Calculated properties

When A15 GaV₃ is calculated with DFT (r2SCAN) (remark: doubtful), the volume per atom is 14 Å³ per atom.
We ran SevenNet-l3i5 (machine-learned potential) on PtPdTe₂ [P6̄m2] (2/2 superlattice) and found that its volume per atom is 22 Å³ per atom.
We ran SevenNet-l3i5 (machine-learned potential) on Rh₂CaSrO₂ [P4̄m2] (1/1 superlattice) and found that its volume per atom is 18 Å³ per atom.
We ran rigid-ion Morse (force field) on TiZrGe₂O₈ [P2/c] (2/2 superlattice) and found that its volume per atom is 11 Å³ per atom.
When Ag3Al [Pmmn] is calculated with DFT-PBEsol, the volume per atom is 16 Å³ per atom.
We ran PBEsol+D3(BJ) on SrAsH [R3m] and found that its volume per atom is 20 Å³ per atom.
When Zr3GaN [Cmcm] is calculated with DFT-PBEsol, the volume per atom is 17 Å³ per atom.
We ran DFT-PBEsol on Cu₆PdLi [P4/mmm] (1/1 superlattice) and found that its volume per atom is 12 Å³ per atom.